Calculated properties

GGA-PBEsol run on SrPbTeO6 in P312 finished: frequency of the lowest Γ-point optical mode (negative values denote imaginary frequencies) = 85.95 1/cm, average electronic part of the relative permittivity = 3.973, polarization-averaged long-wavelength refractive index = 1.993, birefringence Δn (ne − no) = -0.294